Simulation summary

We ran DD-PBE0 on HSE06 geometries on the complex formed by a fluorine dopant on a nitrogen site and an iron dopant on a gallium site in Ga1 N1 (charge +1, spin 2, about Cs symmetry, nucleus: Ga with 4 N at 1.94 to 1.96 Å, 2.88 Å from the atom with the most spin, mean of 2 alike) (remark: the isotropic part lacks core polarization) and found that its isotropic hyperfine parameter a(⁶⁹Ga) is 9.58 MHz and its anisotropic part (A∥ − a_iso)/2 of the ⁶⁹Ga hyperfine interaction is 0.87 MHz. When the complex formed by a chlorine dopant on an oxygen site and a lithium dopant on a gallium site in beta-Ga2O3 (charge +1, spin 1, on the Ga site with 4 O at a mean 1.84 Å and the O site with 3 Ga at a mean 1.91 Å, about Cs symmetry, nucleus: Ga with 4 O at 1.81 to 1.86 Å, 3.26 Å from the atom with the most spin) is calculated with PBEsol on HSE06 geometries (remark: the isotropic part lacks core polarization), the isotropic hyperfine parameter a(⁶⁹Ga) is -26.1 MHz and the anisotropic part (A∥ − a_iso)/2 of the ⁶⁹Ga hyperfine interaction is 0.64 MHz.